First-principles data

formula  symmetry  case  method  remark  result
2H-aluminium nitride  -  Ge atom occupying an Al lattice site paired with a Ti atom occupying an Al lattice site, ground-state structure at each charge state q  HSE06  the pair may not be bound; its two charges lie on unlike sites or axes; not checked against measurements  ε(2+/+) − E$_v$ 2.89 eV; d(E$_T$ − E$_V$)/dp, +2/+1 level 9 meV/GPa; pressure coefficient of the (+2/+1) transition level relative to the conduction band, as depth below the CBM 35 meV/GPa
wurtzite cadmium(II) selenide  P6$_3$mc  Pd at an interstitial site  HSE06  a lower state may be missing; spin-orbit coupling matters here, and is left out; less sure for a partly filled d or f shell; this method missed its lab check  ε(+/0) − E$_v$ 0.56 eV; E$_c$ − ε(+/0) 1.02 eV
hexagonal lanthanum sesquioxide  -  Bi atom occupying a La lattice site, total spin moment of 0 μB in the 0 charge state and 1 μB in the -1 charge state, with a metastable structure in the 0 charge state  r2SCAN  one charge is never the lowest (negative U); this method missed its lab check  ε(0/-) − E$_v$ 3.32 eV; E$_c$ − ε(0/-) 0.91 eV
cubic gallium monophosphide  -  H at an interstitial site, total spin moment of 0 μB in the +1 charge state and 1 μB in the 0 charge state, with a metastable structure in the +1 charge state  HSE06  one charge is never the lowest (negative U)  ε(+/0) − E$_v$ 1.18 eV; E$_c$ − ε(+/0) 1.08 eV
HfZrO4  Pc  Ta on Hf's site next to Y on Hf's site, an ordered alloy, in its lowest form at each charge  DD-r2SCAN  its two charges lie on unlike sites or axes; not checked against measurements  ε(0/-) − E$_v$ 5.21 eV; d(E$_T$ − E$_V$)/dp, 0/-1 level 13 meV/GPa; pressure coefficient of the (0/-1) transition level relative to the conduction band, as depth below the CBM 0 meV/GPa
ZB indium monophosphide  -  P-on-In antisite defect, total spin moment of 1 μB in the +1 charge state and 0 μB in the 0 charge state, with a metastable structure in the 0 charge state  DD-r2SCAN  -  ε(+/0) − E$_v$ 1.16 eV; E$_c$ − ε(+/0) 0.32 eV
tetragonal barium metatitanate  -  Mo atom occupying a Ba lattice site  HSE06  the perfect host is probably unstable at 0 K; less sure for a partly filled d or f shell; the host's gap is unsure  ε(2+/+) − E$_v$ 2.63 eV; E$_c$ − ε(2+/+) 0.72 eV
ordered In$_{0.25}$Al$_{0.75}$P  P$\bar{4}$3m  Cd atom occupying an Al lattice site, chemically ordered alloy  DD-RSH-CAM  a charge may not be stable; this method missed its lab check  ε(+/0) − E$_v$ 0.24 eV; E$_c$ − ε(+/0) 2.31 eV; ε(0/-) − E$_v$ 0.43 eV; E$_c$ − ε(0/-) 2.12 eV
C (carbon)  Fd$\bar{3}$m  Ge on a lattice site paired with Mg on a lattice site, μ$_{tot}$(q = +1) = 1 μB, μ$_{tot}$(q = 0) = 0 μB  DD-r2SCAN  it has rearranged away from the named sites  ε(+/0) − E$_v$ 0.61 eV; E$_c$ − ε(+/0) 4.97 eV
monoclinic zirconium(IV) oxide  -  F atom occupying an O lattice site paired with a Ga atom occupying a Zr lattice site, ground-state structure at each charge state q  HSE06  not checked against measurements  ε(0/2-) − E$_v$ 5.04 eV; d(E$_T$ − E$_V$)/dp, 0/-2 level 42 meV/GPa; pressure coefficient of the (0/-2) transition level relative to the conduction band, as depth below the CBM -46 meV/GPa
cubic Sc2O3  Ia-3  interstitial W  r2SCAN with HSE06 band edges  a lower state may be missing; spin-orbit coupling matters here, and is left out; less sure for a partly filled d or f shell; a charge may not be stable; the host's gap may be too narrow  ε(2+/+) − E$_v$ 3.03 eV; E$_c$ − ε(2+/+) 2.66 eV
3C-SiC  F-43m  Cu on Si's site, net spin 2 μB at charge +1 and 3 μB at charge 0  HSE06  the spin is unsure  ε(+/0) − E$_v$ 0.17 eV; E$_c$ − ε(+/0) 2.06 eV
ordered Ga$_{0.5}$Al$_{0.5}$Sb  P$\bar{4}$m2  Ir atom occupying an Al lattice site, chemically ordered alloy  DD-RSH-CAM  spin-orbit coupling matters here, and is left out; less sure for a partly filled d or f shell; a charge may not be stable  ε(-/2-) − E$_v$ 1.05 eV; E$_c$ − ε(-/2-) 0.12 eV
wurtzite zinc monoxide  P6$_3$mc  Ga atom occupying a Zn lattice site paired with an O vacancy, total spin moment of 0 μB in the +3 charge state and 1 μB in the +2 charge state, with a metastable structure in the +2 charge state  HSE06  one charge is never the lowest (negative U); the pair isn't bound at some charges  ε(3+/2+) − E$_v$ 1.81 eV; E$_c$ − ε(3+/2+) 0.74 eV
diamond cubic elemental silicon  Fd$\bar{3}$m  Ge on a lattice site paired with S on a lattice site, μ$_{tot}$(q = +1) = 1 μB, μ$_{tot}$(q = 0) = 0 μB  r2SCAN  this method missed its lab check  ε(+/0) − E$_v$ 0.61 eV; E$_c$ − ε(+/0) 0.16 eV
GaAl7N8  Cm  P on Ga's site, an ordered alloy  r2SCAN with HSE06 band edges  the host's gap may be too narrow  ε(0/2-) − E$_v$ 4.73 eV; E$_c$ − ε(0/2-) 0.50 eV